Crystal; Symmetry; System; Functional; Remark; Result
Sc₅Bi₄Se; I4/mmm, No. 139; -; BEEF-vdW; -; DOS within ~0.2 eV of EF 0.332 states/eV per atom
Sr₂Bi₂O₂S₃; C2/m, No. 12; -; PBEsol; -; conduction-band effective mass 0.40 m_0
ScNb₄Fe₅; P4/mmm, No. 123; -; PBEsol; -; "density 8.275 g/cm³; mean NN distance 2.606 Å; lattice parameter a 3.026 Å; lattice constant c 15.25 Å; Nb-site bond length averaged over the 8 nearest neighbours 2.608 Å"
indium orthotantalate (InTaO₄); Cmcm, No. 63; -1.6% biaxial strain in the (001) plane; HSE06; -; "longest Ta–neighbour distance in the first coordination sphere 1.888 Å; out-of-plane strain normal to (001) 1.295 %"
Zn₂Hg₂SeTe₃; P3m1, No. 156; -; MACE-MPA-0 (machine-learned potential); -; formation energy per atom -0.3 eV/atom
RbAlAsH; P63mc; -; HSE06; -; computed bandgap energy 2.8 eV
KCoO₂; R3̄m, No. 166; -; PET-MAD-S 1.6+D3(BJ) (machine-learned potential); without LO-TO splitting; ω_max(Γ) 562 cm^-1
ZnSbP; P3m1; -; PBEsol; -; formation energy per atom 0.1 eV/atom
Cd₃ZnSeTe₃; P3m1, No. 156; -; PET-OMat-S (machine-learned potential); -; average volume per atom 33 Å³/atom
Mo₂V₂C₃; R3m, No. 160; at 12 GPa; PBEsol+DMFT; -; computed bandgap energy 0.0 eV
LiNbTe₂; P6₃/mmc, No. 194; -; PET-MAD-S 1.6 (machine-learned potential); -; formation energy per atom -0.8 eV/atom
scheelite LuNbO4; I41/a; -; r2SCAN; -; hole conductivity effective mass (directional harmonic mean) 2.052 m_0
NaAc₂FeS₆; Fm3̄m, No. 225; -; HSE06; -; "DOS within ~0.2 eV of EF 0.128 states/eV per atom; spin polarization near the Fermi level 0.87 %; maximum spin magnetic moment on a single atom 3.148 μ_B"
Sr₄AuZn₃; Pmm2, No. 25; -; r²SCAN+rVV10; -; formation energy per atom -0.3 eV/atom
Ti3VRh4; I4/mmm; -; PBEsol; -; min. optical phonon freq. at Γ (imag. as negative) -98.50 cm^-1
Mn₃Se₄; P6₃/m, No. 176; spins alternating (0001) planes; HSE06; -; maximum spin magnetic moment on a single atom 4.236 μ_B